DFT results

| Crystal | Space group | Case | Functional | Remark | Result |
|---|---|---|---|---|---|
| hafnium zirconium oxide HfZrO<sub>4</sub> | #7 | pair made of Mg at the Hf position and Ta at the Hf position, polar orthorhombic phase, Hf and Zr in alternate (001) planes, charge -2, spin 1/2, about C1 symmetry, nucleus: Mg with 6 O at 2.07 to 2.30 Å, part of the defect, 3.59 Å from the atom with the most spin | DD-PBE0 on HSE06 geometries | the sign means little, as η is near 1 | ²⁵Mg quadrupolar coupling constant C<sub>Q</sub> -5.05 MHz |
| magnesium oxide MgO | - | pair made of Li at the Mg position and N at the O position, charge +3, spin 1/2, about Cs symmetry, nucleus: Mg with 5 O at 1.95 to 2.14 Å and 1 N at 2.34 Å, 2.34 Å from the atom with the most spin, mean of 2 alike | HSE06 | - | ²⁵Mg quadrupolar coupling constant C<sub>Q</sub> 7.00 MHz; η<sub>Q</sub> 0.28; spin density integrated over the atom's Voronoi cell 0.005 electrons; integrated s spin density inside the atomic PAW sphere -0.001 electrons; N<sub>d</sub>↑ − N<sub>d</sub>↓ in the atom's PAW sphere 0.001 electrons |
| corundum (Al<sub>2</sub>O<sub>3</sub>) | - | pair made of Mg at the Al position and Cu in an interstitial position, charge -1, spin 1/2, about C3 symmetry, nucleus: Mg with 6 O at 1.91 to 2.20 Å, part of the defect, 2.48 Å from the atom with the most spin | r2SCAN on HSE06 geometries | this charge is never the stable one | ²⁵Mg quadrupolar coupling constant C<sub>Q</sub> 13.2 MHz; spin density integrated over the atom's Voronoi cell 0.001 electrons |
| BN | F-43m | Mg on B's site next to a vacancy of B, charge -1, spin 1/2, about C1 symmetry, nucleus: Mg with 4 N at 1.86 to 1.97 Å, part of the defect, 2.81 Å from the atom with the most spin | r2SCAN on HSE06 geometries | the ground state is unsure | ²⁵Mg quadrupolar coupling constant C<sub>Q</sub> 11.7 MHz; spin density integrated over the atom's Voronoi cell -0.001 electrons |
| diamond (C) | - | pair made of Mg on a lattice site and Sn on a lattice site, charge +2, spin 1, about C3v symmetry, nucleus: Mg with 9 C at 1.82 to 2.05 Å and 1 Sn at 2.25 Å, part of the defect, 3.73 Å from the atom with the most spin | r2SCAN on HSE06 geometries | probably depends on the cell's size | ²⁵Mg quadrupolar coupling constant C<sub>Q</sub> 5.64 MHz; spin density integrated over the atom's Voronoi cell 0.026 electrons |